Simulation summary

| Compound | Symmetry | Method | Remark | Result |
|---|---|---|---|---|
| monoclinic Ge7F16 | Cc | r²SCAN+rVV10 | - | ∂Eg/∂p -10.9 meV/GPa; calculated dE_g/d ln V 0.26 eV; calculated volume deformation potential of the minimum direct band gap -0.06 eV; modulus of hydrostatic compression 24.1 GPa |
| AgSbAsO6 | C2/c | DFT (r2SCAN) | - | ∂Eg/∂p -9.4 meV/GPa; calculated dE_g/d ln V 0.92 eV; calculated volume deformation potential of the minimum direct band gap 0.26 eV; fractional change in magnetic moment per fractional change in volume -0.09; modulus of hydrostatic compression 98.3 GPa |
| Ca3CoRhO6 | P-1 | r²SCAN+U | - | ∂Eg/∂p -10.9 meV/GPa; calculated dE_g/d ln V 1.38 eV; calculated volume deformation potential of the minimum direct band gap 1.00 eV; fractional change in magnetic moment per fractional change in volume 0.01; modulus of hydrostatic compression 126 GPa |
| trigonal ZrBiSbO6 | P-31c | DFT (r2SCAN) | - | ∂Eg/∂p -13.7 meV/GPa; calculated dE_g/d ln V 1.83 eV; calculated volume deformation potential of the minimum direct band gap 1.83 eV; modulus of hydrostatic compression 133 GPa |
| orthorhombic TiCuLaBaO6 | Pmma | DFT (r2SCAN) | - | ∂Eg/∂p 6.2 meV/GPa; calculated dE_g/d ln V -1.13 eV; calculated volume deformation potential of the minimum direct band gap -1.10 eV; fractional change in magnetic moment per fractional change in volume 0.04; modulus of hydrostatic compression 183 GPa |
| triclinic AgBSe2 | P-1 | r²SCAN+rVV10 | - | ∂Eg/∂p -258 meV/GPa; calculated dE_g/d ln V 4.74 eV; calculated volume deformation potential of the minimum direct band gap 3.88 eV; modulus of hydrostatic compression 18.4 GPa |
| rhombohedral V4Mn3NdO12 | R-3 | r²SCAN+U | 4f levels left out; 4f moments left out | ∂Eg/∂p -3.2 meV/GPa; calculated dE_g/d ln V 0.69 eV; calculated volume deformation potential of the minimum direct band gap 0.54 eV; fractional change in magnetic moment per fractional change in volume 0.22; modulus of hydrostatic compression 216 GPa |
| trigonal IrTiScO6 | P-31c | DFT (r2SCAN) | - | ∂Eg/∂p -2.5 meV/GPa; calculated dE_g/d ln V 0.46 eV; calculated volume deformation potential of the minimum direct band gap 0.22 eV; fractional change in magnetic moment per fractional change in volume 0.42; modulus of hydrostatic compression 183 GPa |
| orthorhombic barium aluminate | P212121 | DFT (r2SCAN) | - | ∂Eg/∂p 36.0 meV/GPa; calculated dE_g/d ln V -3.38 eV; calculated volume deformation potential of the minimum direct band gap -3.48 eV; modulus of hydrostatic compression 93.8 GPa |
| orthorhombic Mg3CaO4 | Cmmm | DFT (r2SCAN) | - | ∂Eg/∂p 57.0 meV/GPa; calculated dE_g/d ln V -8.49 eV; calculated volume deformation potential of the minimum direct band gap -8.49 eV; modulus of hydrostatic compression 149 GPa |
| hexagonal strontium nickelate | P63mc | r²SCAN+U | - | ∂Eg/∂p -1.9 meV/GPa; calculated dE_g/d ln V 0.16 eV; calculated volume deformation potential of the minimum direct band gap 0.48 eV; modulus of hydrostatic compression 85.4 GPa |
| triclinic C20H32CdN4O6S2 | P-1 | r²SCAN+rVV10 | - | ∂Eg/∂p -85.4 meV/GPa; calculated dE_g/d ln V 1.28 eV; calculated volume deformation potential of the minimum direct band gap 1.34 eV; modulus of hydrostatic compression 15.0 GPa |
| monoclinic ordered Rb1.5K0.5AgSb | Pm | r²SCAN+rVV10 | - | ∂Eg/∂p 6.9 meV/GPa; calculated dE_g/d ln V -0.13 eV; calculated volume deformation potential of the minimum direct band gap 0.52 eV; modulus of hydrostatic compression 19.3 GPa |
| monoclinic dibismuth trimolybdenum dodecaoxide | C2/c | DFT (r2SCAN) | - | ∂Eg/∂p -101 meV/GPa; calculated dE_g/d ln V 4.54 eV; calculated volume deformation potential of the minimum direct band gap 3.49 eV; modulus of hydrostatic compression 45.0 GPa |
| olivine ZnLu2S4 | - | DFT (r2SCAN) | - | ∂Eg/∂p -34.7 meV/GPa; calculated dE_g/d ln V 2.58 eV; calculated volume deformation potential of the minimum direct band gap 2.58 eV; modulus of hydrostatic compression 74.2 GPa |
| C13H11ClCuN3 | Cmc21 | r²SCAN+rVV10 | - | ∂Eg/∂p -190 meV/GPa; calculated dE_g/d ln V 2.69 eV; calculated volume deformation potential of the minimum direct band gap 2.58 eV; modulus of hydrostatic compression 14.1 GPa |
| trigonal HgP2 | P-3m1 | r²SCAN+rVV10 | - | ∂Eg/∂p -134 meV/GPa; calculated dE_g/d ln V 3.82 eV; calculated volume deformation potential of the minimum direct band gap 2.14 eV; modulus of hydrostatic compression 28.6 GPa |
| orthorhombic lithium thioindate | - | DFT (r2SCAN) | - | ∂Eg/∂p 54.8 meV/GPa; calculated dE_g/d ln V -2.18 eV; calculated volume deformation potential of the minimum direct band gap -2.18 eV; modulus of hydrostatic compression 39.7 GPa |
| rhombohedral Bi2SeS2 | R-3m | r²SCAN+rVV10 | - | ∂Eg/∂p -137 meV/GPa; calculated dE_g/d ln V 4.23 eV; calculated volume deformation potential of the minimum direct band gap 4.23 eV; modulus of hydrostatic compression 30.8 GPa |
| monoclinic SrCrAs2O8 | C2/m | r²SCAN+U | - | ∂Eg/∂p 7.6 meV/GPa; calculated dE_g/d ln V -0.47 eV; calculated volume deformation potential of the minimum direct band gap -0.45 eV; fractional change in magnetic moment per fractional change in volume 0.20; modulus of hydrostatic compression 61.3 GPa |
| triclinic PdO2F2 | P-1 | r²SCAN+rVV10 | - | ∂Eg/∂p -14.3 meV/GPa; calculated dE_g/d ln V 0.47 eV; calculated volume deformation potential of the minimum direct band gap 0.08 eV; modulus of hydrostatic compression 32.7 GPa |
| monoclinic FeP5O15 | P21/m | r²SCAN+U+rVV10 | - | ∂Eg/∂p -105 meV/GPa; calculated dE_g/d ln V 3.02 eV; calculated volume deformation potential of the minimum direct band gap -0.11 eV; fractional change in magnetic moment per fractional change in volume 0.00; modulus of hydrostatic compression 28.8 GPa |
| orthorhombic SnAg2Te3 | Cmc21 | r²SCAN+rVV10 | - | ∂Eg/∂p 28.2 meV/GPa; calculated dE_g/d ln V -1.21 eV; calculated volume deformation potential of the minimum direct band gap -1.21 eV; modulus of hydrostatic compression 43.1 GPa |
| XeF3 | P21/c | r²SCAN+rVV10 | - | ∂Eg/∂p -82.6 meV/GPa; calculated dE_g/d ln V 1.39 eV; calculated volume deformation potential of the minimum direct band gap 1.20 eV; modulus of hydrostatic compression 16.9 GPa |